Simulation summary

## Mn3Fe4 in I4/mmm, (001) surface, 9.8 Å film
r²SCAN results
magnetization M: 2.63 μB/atom

## Sb$_{3}$O$_{4}$Cl in #13, V$_{\mathrm{Cl}}^{0}$, calculated in a cell of 32 atoms
HSE results
calculated widest band gap in the vicinity of the Fermi level: 2.136 eV
calculated gap between the highest occupied and lowest unoccupied levels: 0.945 eV
total spin moment per cell: 1 μB

## ordered BaS$_{0.25}$Se$_{0.75}$ in #166, (11-20) slab, 11.5 Å slab
GGA-PBEsol results
ionization potential: 3.79 eV

## Pt3Al in P4/mbm, Ta substituting for Pt (site 3 of 3), 1 in 24
HSE results
remark: doubtful: a label or description may not fit the structure that was computed
substitution energy E$_{sub}$: -1.37 eV

## Cu2GeSe3 in Cmc21, (110) surface, 11.7 Å film
PBEsol+D3(BJ) results
remark: doubtful: it includes the strain energy of another functional's geometry
surface energy per unit area: 0.67 J m⁻²

## VPt3 in Pm-3m, Rh substituting for Pt, 1 in 24
PET-OMat-S (machine-learned potential) results
substitution energy E$_{sub}$: 0.01 eV

## PdCoGe$_{2}$Si$_{2}$ in #160, (11-20) slab, 4.0 Å slab
r²SCAN results
mean nearest-neighbor separation: 2.353 Å
film thickness (nucleus to nucleus): 2.196 Å
shortest interatomic contact: 2.243 Å

## CuAgF$_{3}$ in #62, (001) slab, 5.5 Å slab
r²SCAN results
remark: doubtful
ionization potential: 6.44 eV

## SnGa$_{2}$Al$_{3}$La$_{3}$O$_{14}$ in #150
GGA-PBEsol results
average electron effective mass: 0.46 m0

## MoSi2-type AlAu$_{2}$
EAM (force field) results
mean atomic volume: 17.4 Å³/atom

## BaPtGaSnGe in Aem2
HSE results
D(E) averaged from about 0.4 eV below to about 0.4 eV above E$_{F}$: 0.288 states/eV per atom

## PtNb$_{4}$ in #69
WC results
D(E) averaged from about 0.2 eV below to about 0.2 eV above E$_{F}$: 1.065 states/eV per atom